Computed values

[HISS] O vacancy with added H near the interface of SiO2 on the polar faces of 4H-SiC, 0.9 Å from interface 1 on the amorphous SiO2 side, Si-face (0001) 4H-SiC/SiO2 interface (remark: one site in one model; the passivant doesn't stay bonded at the defect; not checked against measurements): energy released on binding a free H atom, with the defect in charge state +2 both before and after = 1.60 eV, energy released on binding a free H atom, with the defect in charge state 0 both before and after = 2.30 eV, hydrogen binding energy referenced to the isolated atom in the n-type limit (Fermi energy at the CBM of 4H-SiC, positive if favorable) = 2.90 eV
[hybrid DFT (HSE06)] trivalent silicon defect (bonded to two Si and one O) capped with H near the (001) Si/HfO2 interface, distance from interface 2 0.6 Å, within Si, underside (001) face adjoining HfO2 (remark: one site in one model; a lower structure may be missing; this method missed its lab check): energy released on binding a free H atom, with the defect in charge state 0 both before and after = 3.57 eV, binding energy relative to an isolated H atom with the Fermi level at the Si valence band maximum (positive = bound) = 3.25 eV, E_bind (isolated H atom reference, EF = EV + Eg/2 of Si, > 0 if bound) = 3.57 eV, energy gained on binding a free hydrogen atom when the Fermi level lies at the conduction band minimum of silicon = 3.45 eV